Zn₅S₂SeTe₂ [R3m, no. 160]; PET-OMat-S (machine-learned potential); lowest optical phonon at the zone centre (negative if imaginary): 32.53 cm⁻¹
KNa₂VO₄ [I4̄2m, no. 121], at 2.5 GPa; PBEsol; lowest optical phonon at the zone centre (negative if imaginary): 142.4 cm⁻¹
CdZnTe₂ [P4̄m2, no. 115]; PBEsol; lowest optical phonon at the zone centre (negative if imaginary): 31.90 cm⁻¹
tin(II) bromide (SnBr₂) [C2/m, no. 12], +0.75% uniaxial strain along [100]; rVV10; lowest optical phonon at the zone centre (negative if imaginary): 24.56 cm⁻¹
GaPO₂Se₂ [P1, no. 1]; PBEsol; lowest optical phonon at the zone centre (negative if imaginary): 67.20 cm⁻¹; mean electronic relative permittivity: 4.836; long-wavelength refractive index (mean over directions): 2.199
IST (In₃SbTe₂) [Immm, no. 71], at 0.5 GPa; HSE06; lowest optical phonon at the zone centre (negative if imaginary): 46.33 cm⁻¹
PbHg₂ZnS₄ [I4̄2m, no. 121], on the lattice of CdHg2ZnS4; PBEsol; lowest optical phonon at the zone centre (negative if imaginary): -32.50 cm⁻¹
WFe₃Si₂ [P4/mmm, no. 123], -0.75% uniaxial strain along [100]; SevenNet-0 (machine-learned potential); lowest optical phonon at the zone centre (negative if imaginary): 97.84 cm⁻¹
Ti₃ReNi₂ [P4/mmm, no. 123], -3% uniaxial strain along [100]; MACE-MPA-0 (machine-learned potential); lowest optical phonon at the zone centre (negative if imaginary): 74.94 cm⁻¹
Mn3CoNi2 [Pmmm]; PBEsol (remark: not the ground state); lowest optical phonon at the zone centre (negative if imaginary): 131.1 cm⁻¹
SnB₂TiS₆ [R3̄, no. 148], +1% biaxial strain in the (0001) plane; HSE06; lowest optical phonon at the zone centre (negative if imaginary): 18.07 cm⁻¹
sulvanite Cu₃NbTe₄; r2SCAN; lowest optical phonon at the zone centre (negative if imaginary): 66.15 cm⁻¹; mean lattice thermal conductivity at 300 K: 5.024 W/(m K); mean lattice thermal conductivity at 300 K with a single isotope of each element: 5.111 W/(m K)